Simulation summary

When K4AuCuAsP (Cm) (at 1 GPa) is calculated with r2SCAN, the effective mass of electrons is 0.35 m0.
We ran SOGGA on MgIrRhAl (F4̄3m) (biaxially strained by +1% in the (001) plane) and found that its cell volume per atom is 13.9 Å^3/atom.
When KLi₃S₂ (R3̄m) is calculated with vdW-DF-C09, the θD from the mean sound velocity is 374.0 K.
When InPTe (C2/m) is calculated with MACE-MPA-0+D3(BJ) (machine-learned potential), the cell volume per atom is 29.0 Å^3/atom.
We ran LDA on PbSeS (P-4m2) and found that its theoretical band-gap energy is 0.00 eV.
When Ca2OsBiO6 (R-3) is calculated with r2SCAN (remark: doubtful: two programs disagree under PBEsol), the k at 589 nm is 0.595.
We ran r²SCAN+D3(BJ) on Sb₈S₉ (R3̄m) (uniaxial [11̄00] strain of -2.4%, laterally clamped) and found that its strain-induced change in total energy is 4.521 meV atom⁻¹ and its longitudinal stress in uniaxial tension (+) or compression (−) is -2.437 GPa.
We ran SevenNet-0 (machine-learned potential) on SrCdYTaO₆ (F4̄3m) (remark: without LO-TO splitting) and found that its ω_max(Γ) is 865 cm⁻¹.